First-principles data

[HSE06+D3(BJ)] AsS (space group P63/mmc) (remark: doubtful: it includes the strain energy of another functional's geometry): E − E(C2/c) = 500.6 meV/atom